Calculated properties

Formula, Symmetry, Method, Result
C10H14N2O8P2Zn2, P21/c, r2SCAN+rVV10 shifted to the HSE06 gap, n(0) 1.69; high-frequency dielectric constant 2.86; refractive index at a wavelength of 589 nm 1.73; double refraction at long wavelengths 0.183; birefringence Δn at 589 nm 0.211; reciprocal dispersive power 26
K2YPuS4, P2/m, r2SCAN+rVV10 shifted to the HSE06 gap, "n(0) 2.17; high-frequency dielectric constant 4.71; refractive index at a wavelength of 589 nm 2.33; double refraction at long wavelengths 0.188; birefringence Δn at 589 nm 0.307; E_onset (direct absorption, α = 1/μm) 2.32 eV"
La2CoIrO6, P21/c, r2SCAN+U shifted to the HSE06 gap, "n(0) 2.60; high-frequency dielectric constant 6.76; refractive index at a wavelength of 589 nm 1.79; double refraction at long wavelengths 0.207; birefringence Δn at 589 nm 0.841; E_onset (direct absorption, α = 1/μm) 1.46 eV"
C24H24CuN6O14S2, P-1, r2SCAN+rVV10 shifted to the HSE06 gap, n(0) 1.74; high-frequency dielectric constant 3.03; refractive index at a wavelength of 589 nm 1.78; double refraction at long wavelengths 0.208; birefringence Δn at 589 nm 0.227; reciprocal dispersive power 27